When tetrakis(tert-butoxo)hafnium adsorbed on a full inhibitor layer of trimethoxy(propyl)silane (bound by Si(nPr)(OMe)3 + H* → SiC5H13O2* + CH4O; 2.8 per nm²) on amorphous SiO2 surface with an OH density of 4.1 nm⁻² (1.45 nm² cell) is calculated with transition-state theory on optB88-vdW//r2SCAN+rVV10 (remark: not checked against measurements; one patch of a glass that a learned potential made; the slab has a lower form; with estimated vibrations), the log10 of the molecular desorption rate constant in s⁻¹ at 150 °C is 7.2, the log10 of the molecular desorption rate constant in s⁻¹ at 250 °C is 9.8 and the log10 of the molecular desorption rate constant in s⁻¹ at 350 °C is 11.6.
We ran rev-vdW-DF2 on an adlayer of NiCp on Ni/Si-terminated NiSi(111) (1.16 nm² cell) (remark: not checked against measurements; a forced packing, past saturation) and found that its average formation energy per adsorbed species at 5.2 per square nanometre, referred to solid nickel and the gases CH4 and H2 is 5.47 eV.
We ran r2SCAN+rVV10 on rescaled r2SCAN geometries on O at a vacancy trap on the Si sublattice of TiSi2 [Fddd, orthorhombic] (remark: not checked against measurements) and found that its log₁₀ cv for 50% O trapping at 100 °C (cv in vacancies per host atom) is -27.9, its log₁₀ cv for 50% O trapping at 400 °C (cv in vacancies per host atom) is -15.5 and its log₁₀ cv for 50% O trapping at 800 °C (cv in vacancies per host atom) is -9.8.
When gaseous ReO2Me (name: methyldioxorhenium) is calculated with r2SCAN-D4//ωB97X-D3(BJ), the singlet–triplet electronic energy gap (ET − ES) is 0.12 eV.
We ran PBEsol on Be on Zn's site in ZnInGaO4 [R3m] (ordered model, neutral) and found that its Be self-force constant along the softest principal axis is 9.2 eV/Å², its on-site force constant of Be along the intermediate principal axis is 9.2 eV/Å² and its on-site force constant of Be along the stiffest direction is 10.2 eV/Å².
When an O atom (bonded to 2 Ga and 1 Zn at 1.87 to 1.88 Å) in amorphous Ga-Zn-O with Ga:Zn = 5:1 (defect-free, quenched sample 2) is calculated with HSE06 on r2SCAN geometries (remark: such values missed their lab check; a learned potential made the glass), the nuclear quadrupole coupling constant C_Q of ¹⁷O is 5.60 MHz.
When a surface O atom (bonded to H and 2 Hf; donating an H bond to F; 0.1 Å above the adsorbate-free surface's top heavy atom) beside reacted HF (split into F (on Hf) and H (on O)) on clean (-111) face of HfO2 in the monoclinic phase (coverage 0.76 per nm²) is calculated with HSE06 ΔSCF on r2SCAN+rVV10 geometries (remark: its lab check passed, but had no case like this; other products may be lower), the O 1s core-electron binding energy (CEBE) from the adsorbate-free substrate's vacuum level on a scale anchored to one measured line is 536.80 eV and the O 1s chemical shift referenced to the substrate's own O 1s line is 1.32 eV.
When the HCO adsorbate on Mo(321) is calculated with RPBE//rev-vdW-DF2 (remark: the same calculation in rev-vdW-DF2 missed its lab check), the formation energy (gas-phase references: CH4, H2O, H2) is 0.89 eV.
We ran ωB97M-V//ωB97X-D3(BJ) on gaseous Nb(OEt)⁺ (cation of: ethoxoniobium) and found that its spin multiplicity of the lowest electronic state is 4.
When the etch step Cl2(g) → Cl (on a further H) + Cl (on the site's own Si and its neighbour Si), with the surface's Si-Si (the named bond) and Si-H parted, which frees HCl (the first reaction of Cl2 near the Si-Si chain bond of (*Si)(*SiH)SiCl2; once the site has reacted with 1 HCl) on Si(110) with a single hydrogen atom chemisorbed on each first-layer silicon atom (1.25 nm² cell) is calculated with transition-state theory on r2SCAN+rVV10 (remark: this method missed its lab check on barriers; another bond may react more easily), the log10 reaction rate (s⁻¹ per free site, from gas, 1 Torr, 25 °C) is -0.8, the log10 reaction rate (s⁻¹ per free site, from gas, 1 Torr, 250 °C) is 0.7, the log10 reaction rate (s⁻¹ per free site, from gas, 1 Torr, 600 °C) is 1.6, the log10(k/s⁻¹) for barrier crossing from the adsorbed state at 25 °C is 5.2, the log10(k/s⁻¹) for barrier crossing from the adsorbed state at 250 °C is 8.2 and the log10(k/s⁻¹) for barrier crossing from the adsorbed state at 600 °C is 9.8.
We ran transition-state theory on rev-vdW-DF2//r2SCAN+rVV10 on the reaction Mo(CO)6 → Mo(CO)5* + CO at a full inhibitor layer of butylamine (bound by BuNH2 → C4H11N*; 1.7 per nm²), less one molecule per cell, on amorphous Si3N4 with 4.3 NH2 and 4.3 NH per nm² (1.16 nm² cell, gas at 10 Pa) (remark: not checked against measurements; its edge-sharing tetrahedra may be unusually reactive; one patch of a glass that a learned potential made; the slab has a lower form; with estimated vibrations) and found that its Arrhenius activation energy for reaction from the adsorbed state (250 °C) is 1.17 eV, its base-10 logarithm of the unimolecular rate constant from the adsorbed state in s⁻¹ at 250 °C is 1.0, its log10 of the backward rate constant (s⁻¹) at 250 °C is 7.4 and its log10 of the reactive sticking probability at 250 °C is -12.0.
We ran RPBE on the SiH3Cl adsorption complex on clean W(110) (coverage 0.88 per nm², intact) (remark: at best metastable, as a reacted form is lower in r2SCAN+rVV10) and found that its shortest interfacial Si-W bond, adsorbate Si to substrate W is 2.52 Å.
When the reaction CHCHCHCC* → CHCHCH* + C2* on Si-terminated CoSi2(111) precovered with 16.1 Si per nm² (1.12 nm² cell) is calculated with RPBE//rev-vdW-DF2 (remark: not checked against measurements; the products may have a lower form, or attract), the energy change of the surface reaction, each species adsorbed on its own is 1.24 eV.
We ran transition-state theory on r2SCAN+rVV10 on one Ne atom on free-standing monolayer h-BN with a six-atom hole (one ring) whose 6 rim atoms each carry one H (remark: not checked against measurements; rough, by a factor of ten or more; no tunnelling) and found that its log10(k/s⁻¹) for crossing the permeation barrier, per pore, from the gas at 1 bar and 25 °C is -5.4, its log10 of the pre-exponential factor in s⁻¹ for permeation per pore from the gas at 1 bar and 25 °C is 6.1, its log10(k/s⁻¹) for crossing the permeation barrier, per pore, from the gas at 1 bar and 400 °C is 1.2 and its log10 of the pre-exponential factor in s⁻¹ for permeation per pore from the gas at 1 bar and 400 °C is 6.3.
When the 12 non-hydroxyl O atoms (those within 4 Å of the defect) at interstitial H (charge -1; as a hydroxyl; nearest metals Zn at 2.3 Å, Ga at 2.4 Å, Zn at 2.9 Å, In at 2.9 Å and Ga at 3.0 Å) in amorphous In-Ga-Zn oxide (In:Ga:Zn = 1:2:1) is calculated with r2SCAN (remark: not checked against measurements; a learned potential made the glass; metals trap two of the electrons, and in HSE06 such forms are almost never as stable as charge +1; includes a lasting rearrangement of the glass; without the cell's charged background, about 0.2 eV higher per unit of positive charge), the mean O 1s ΔBE (initial state, same atoms, defective minus defect-free) is -0.02 eV.
When (CH3)3CNH2* + O* → CH3C(CH2)(CH3)NH2* + OH* on Ru(0001) is calculated with r2SCAN+rVV10//rev-vdW-DF2 (remark: the same calculation in rev-vdW-DF2 missed its lab check), the barrier height from the separately adsorbed reactants is 1.55 eV.